Computed values

Sr3SnS5 (Pbcn), no spin; DFT (r2SCAN); V/N: 26.9 A^3/atom
TiAgAu2P5 (C2/m); r²SCAN+rVV10; V/N: 17.1 A^3/atom
Sb2O3F4 (C2/c); DFT (r2SCAN); V/N: 13.2 A^3/atom
Ta2MoC2 (P4/nmm); DFT (r2SCAN); V/N: 12.1 A^3/atom
ScTi7Fe8 (Pm-3m); DFT (r2SCAN); V/N: 12.9 A^3/atom
Co2Au2Se5 (Pm); r²SCAN+rVV10; V/N: 18.7 A^3/atom
TbMnMo5S8 (P1); DFT (r2SCAN); V/N: 18.4 A^3/atom
Cu3Be2O5 (P4_2/mmc); hybrid DFT (HSE06); V/N: 9.1 A^3/atom
Ti3VN4 (I4/mmm); DFT (r2SCAN); V/N: 9.4 A^3/atom
MnFeIn2O6 (Pc); DFT (r2SCAN); V/N: 11.3 A^3/atom
LaFeSiH (P4/nmm); DFT (r2SCAN); V/N: 16.6 A^3/atom
Sr2AgF7 (I4/mcm); DFT (r2SCAN); V/N: 15.2 A^3/atom
Y2PtSe4 (P21/c); r²SCAN+rVV10; V/N: 24.5 A^3/atom
Cu2SiO5 (P21); DFT (r2SCAN); V/N: 11.6 A^3/atom
Cu2Hg2SiSe5 (C222_1); r²SCAN+rVV10; V/N: 23.4 A^3/atom
K4TiO4 (P-42_1c); DFT (r2SCAN); V/N: 18.2 A^3/atom